DFT results

hexagonal SnNb4GeC2 [P-6m2, hexagonal] by r2SCAN meta-GGA -> average atomic basin volume of niobium from Bader analysis 13.4 Å³, average atomic basin volume of tin from Bader analysis 24.1 Å³, average atomic basin volume of germanium from Bader analysis 19.9 Å³, average atomic basin volume of carbon from Bader analysis 11.6 Å³
rhombohedral U4CeCN4 [R-3m, rhombohedral] by r2SCAN meta-GGA -> average atomic basin volume of cerium from Bader analysis 18.3 Å³, average atomic basin volume of uranium from Bader analysis 17.9 Å³, average atomic basin volume of carbon from Bader analysis 13.3 Å³, average atomic basin volume of nitrogen from Bader analysis 12.3 Å³
orthorhombic Al3Rh2NiTi2Hf [Amm2, orthorhombic] by r2SCAN meta-GGA -> average atomic basin volume of hafnium from Bader analysis 13.5 Å³, average atomic basin volume of titanium from Bader analysis 10.4 Å³, average atomic basin volume of nickel from Bader analysis 24.1 Å³, average atomic basin volume of rhodium from Bader analysis 25.2 Å³, average atomic basin volume of aluminum from Bader analysis 9.4 Å³
orthorhombic Pb7Y2Ce [Cmmm, orthorhombic] by r2SCAN meta-GGA -> average atomic basin volume of cerium from Bader analysis 22.9 Å³, average atomic basin volume of yttrium from Bader analysis 18.9 Å³, average atomic basin volume of lead from Bader analysis 32.5 Å³
C19H13N5O2 [Cc] by r2SCAN+rVV10 -> average atomic basin volume of carbon from Bader analysis 10.2 Å³, average atomic basin volume of hydrogen from Bader analysis 6.1 Å³, average atomic basin volume of oxygen from Bader analysis 16.9 Å³, average atomic basin volume of nitrogen from Bader analysis 14.1 Å³
monoclinic RuMgCa2O6 [P21/c, monoclinic] by r2SCAN meta-GGA -> average atomic basin volume of calcium from Bader analysis 11.3 Å³, average atomic basin volume of magnesium from Bader analysis 4.4 Å³, average atomic basin volume of ruthenium from Bader analysis 9.1 Å³, average atomic basin volume of oxygen from Bader analysis 12.9 Å³
monoclinic WO8P2 [P21/c, monoclinic] by r2SCAN meta-GGA -> average atomic basin volume of tungsten from Bader analysis 9.0 Å³, average atomic basin volume of phosphorus from Bader analysis 2.9 Å³, average atomic basin volume of oxygen from Bader analysis 16.3 Å³
monoclinic MnNbTi3 [C2/m, monoclinic] by r2SCAN meta-GGA -> average atomic basin volume of titanium from Bader analysis 12.3 Å³, average atomic basin volume of niobium from Bader analysis 23.1 Å³, average atomic basin volume of manganese from Bader analysis 18.7 Å³
monoclinic SnAg2SrF8 [P2/m, monoclinic] by r2SCAN meta-GGA -> average atomic basin volume of silver from Bader analysis 20.1 Å³, average atomic basin volume of strontium from Bader analysis 17.2 Å³, average atomic basin volume of tin from Bader analysis 9.4 Å³, average atomic basin volume of fluorine from Bader analysis 14.1 Å³
tetragonal Pd2SrGeSb [P4/nmm, tetragonal] by r2SCAN meta-GGA -> average atomic basin volume of strontium from Bader analysis 18.8 Å³, average atomic basin volume of palladium from Bader analysis 21.8 Å³, average atomic basin volume of germanium from Bader analysis 19.5 Å³, average atomic basin volume of antimony from Bader analysis 25.9 Å³
trigonal Np2CdTl3O9 [P-3m1, trigonal] by r2SCAN+U -> average atomic basin volume of thallium from Bader analysis 24.3 Å³, average atomic basin volume of cadmium from Bader analysis 13.7 Å³, average atomic basin volume of neptunium from Bader analysis 13.7 Å³, average atomic basin volume of oxygen from Bader analysis 13.4 Å³
rhombohedral Mg9La2Ba [R-3m, rhombohedral] by r2SCAN meta-GGA -> average atomic basin volume of barium from Bader analysis 32.4 Å³, average atomic basin volume of lanthanum from Bader analysis 32.5 Å³, average atomic basin volume of magnesium from Bader analysis 27.6 Å³
orthorhombic ZnCa2Sb2 [Pnma, orthorhombic] by r2SCAN+rVV10 -> average atomic basin volume of calcium from Bader analysis 15.1 Å³, average atomic basin volume of zinc from Bader analysis 18.3 Å³, average atomic basin volume of antimony from Bader analysis 44.9 Å³
triclinic CoCu3K2F12 [P-1, triclinic] by r2SCAN+U -> average atomic basin volume of potassium from Bader analysis 19.9 Å³, average atomic basin volume of copper from Bader analysis 8.6 Å³, average atomic basin volume of cobalt from Bader analysis 7.3 Å³, average atomic basin volume of fluorine from Bader analysis 13.8 Å³
(NH4)2(N2H6)(SO4)2 [P-1] by r2SCAN+rVV10 -> average atomic basin volume of nitrogen from Bader analysis 13.2 Å³, average atomic basin volume of hydrogen from Bader analysis 2.2 Å³, average atomic basin volume of sulfur from Bader analysis 3.6 Å³, average atomic basin volume of oxygen from Bader analysis 16.2 Å³
triclinic Cd2P2O7 [P-1, triclinic] by r2SCAN meta-GGA -> average atomic basin volume of cadmium from Bader analysis 14.6 Å³, average atomic basin volume of phosphorus from Bader analysis 2.8 Å³, average atomic basin volume of oxygen from Bader analysis 14.2 Å³
KAgF3 [Pnma] by r2SCAN meta-GGA -> average atomic basin volume of potassium from Bader analysis 19.4 Å³, average atomic basin volume of silver from Bader analysis 14.9 Å³, average atomic basin volume of fluorine from Bader analysis 15.4 Å³
trigonal TiRhBiO6 [P312, trigonal] by r2SCAN meta-GGA -> average atomic basin volume of bismuth from Bader analysis 14.6 Å³, average atomic basin volume of rhodium from Bader analysis 10.8 Å³, average atomic basin volume of titanium from Bader analysis 6.8 Å³, average atomic basin volume of oxygen from Bader analysis 12.3 Å³
tetragonal RuTa2B2 [P4/mbm, tetragonal] by r2SCAN meta-GGA -> average atomic basin volume of tantalum from Bader analysis 12.0 Å³, average atomic basin volume of ruthenium from Bader analysis 15.5 Å³, average atomic basin volume of boron from Bader analysis 9.7 Å³
orthorhombic VUC2 [Pnma, orthorhombic] by r2SCAN meta-GGA -> average atomic basin volume of uranium from Bader analysis 15.9 Å³, average atomic basin volume of vanadium from Bader analysis 8.8 Å³, average atomic basin volume of carbon from Bader analysis 11.4 Å³
BaGe(IO3)6 [R3] by r2SCAN meta-GGA -> average atomic basin volume of barium from Bader analysis 25.1 Å³, average atomic basin volume of germanium from Bader analysis 6.1 Å³, average atomic basin volume of iodine from Bader analysis 15.8 Å³, average atomic basin volume of oxygen from Bader analysis 15.0 Å³
C2H8NO6P [P21/c] by r2SCAN+rVV10 -> average atomic basin volume of carbon from Bader analysis 6.8 Å³, average atomic basin volume of hydrogen from Bader analysis 2.6 Å³, average atomic basin volume of phosphorus from Bader analysis 2.9 Å³, average atomic basin volume of oxygen from Bader analysis 16.8 Å³, average atomic basin volume of nitrogen from Bader analysis 12.6 Å³
cubic SnPdSe [P213, cubic] by r2SCAN meta-GGA -> average atomic basin volume of palladium from Bader analysis 19.2 Å³, average atomic basin volume of tin from Bader analysis 20.7 Å³, average atomic basin volume of selenium from Bader analysis 23.5 Å³
rhombohedral IrFe8Nb3 [R3m, rhombohedral] by r2SCAN meta-GGA -> average atomic basin volume of niobium from Bader analysis 14.2 Å³, average atomic basin volume of iron from Bader analysis 12.1 Å³, average atomic basin volume of iridium from Bader analysis 20.1 Å³